[HSE06 hybrid DFT] In4GaP4Bi (R3m), using the In4GaAs4Bi cell parameters: calculated electronic band gap = 0.0 eV
[HSE06 hybrid DFT] ordered K0.5Rb1.5NaIrBr6 (Cm): calculated electronic band gap = 3.1 eV
[DD-r²SCANH] carbon disulphide (CS2) (P4_2/mnm): calculated electronic band gap = 5.8 eV
[vdW-DF3-opt2] C2H6Mg (P2_1/c): calculated electronic band gap = 3.5 eV
[HSEsol] TiSn2S6 (P-31m): calculated electronic band gap = 0.9 eV
[DFT-LDA] Cs2SiH6 (Fm-3m): calculated electronic band gap = 2.2 eV
[N12] C9H4Cl3IO (P-1), at 6 GPa: calculated electronic band gap = 3.0 eV
[HSE06 hybrid DFT] plutonium(III) oxysulfide (Pu2O2S) (P-3m1), +2.4% strain applied along the [0001] axis: calculated electronic band gap = 0.8 eV
[WC] Ta2Au (C2/m), using the V2Au cell parameters: calculated electronic band gap = 0.0 eV
[v2-sregTM] La6CoSn2 (P-62m), -1.5% biaxial strain in the (0001) plane: calculated electronic band gap = 0.0 eV
[HSE06+D3(BJ)] RbAs4N3O6 (P6/mmm), using the KAs4N3O6 cell parameters: calculated electronic band gap = 4.2 eV
[HSE06 hybrid DFT] Ga6PAs5 (C2), +3% axial strain along [100] at fixed cross-section: calculated electronic band gap = 1.2 eV
[DFT (PBEsol)] ordered Mg0.5Zn0.5ZrPt2 (R-3m), R-3m configuration, 50% heteroatomic pairs: calculated electronic band gap = 0.0 eV
[HSE06 hybrid DFT] NpPt2Ge2 (I4/mmm) (remark: not the ground state; doubtful: it relaxed to a cell whose proportions differ from the given one's by over 8%): calculated electronic band gap = 0.0 eV
[MS-PBEl] BaSc2SnO6 (P4/mmm), using the BaAl2SnO6 cell parameters: calculated electronic band gap = 0.0 eV
[r2SCAN meta-GGA] MnNi5 (P-62m), -2.25% biaxial strain in the (0001) plane, other dimensions held: calculated electronic band gap = 0.0 eV
[GW (G₀W₀@HSE06)] kyanite (Al2SiO5): calculated electronic band gap = 9.2 eV [experiment: band gap = 9.4 eV (kyanite, 300 K, normal-incidence specular reflectance)]
[HSE06 hybrid DFT] CuGe (Immm): calculated electronic band gap = 0.0 eV
[HSE06+D3] SnPt2S2Se4 (Cm): calculated electronic band gap = 1.3 eV
[TPSSh] Ge4Sn2STe5 (P3m1): calculated electronic band gap = 0.6 eV
[HSE06 hybrid DFT] Co2ZrSi2 (I4/mmm), -2% strain applied along the [100] axis: calculated electronic band gap = 0.0 eV
[PBEsol+DMFT] Sc2NbAs3 (I4/mmm): calculated electronic band gap = 0.0 eV
[DFT-LDA] NbCo2Pb (Fm-3m), on the lattice of NbCo2Sn: calculated electronic band gap = 0.0 eV
[AM05] AlGa4NP4 (R3m), (0001) plane strained biaxially by -4.5%: calculated electronic band gap = 0.0 eV
[B1WC] BaZrTi2O7 (C2): calculated electronic band gap = 5.3 eV
[r2SCAN meta-GGA] FePd3B4 (Pmm2), spins parallel: calculated electronic band gap = 0.0 eV
[DD-PBE0] CBrN (P4/nmm), P = 0.5 GPa: calculated electronic band gap = 8.4 eV
[WC] Co2PtAl4 (R-3m): calculated electronic band gap = 0.0 eV
[AK13] carbon diselenide (CSe2) (P4_2/mnm), optimized at 4 GPa from an initial P42/mnm cell: calculated electronic band gap = 1.7 eV
[HSE06 hybrid DFT] K2GeBr6 (I4/m), using the K2GeCl6 cell parameters: calculated electronic band gap = 1.6 eV
[HSE06 hybrid DFT] PdPt2NiGe2 (P3m1), P = 4.5 GPa: calculated electronic band gap = 0.0 eV
[TM] IrRu5 (Cmmm): calculated electronic band gap = 0.0 eV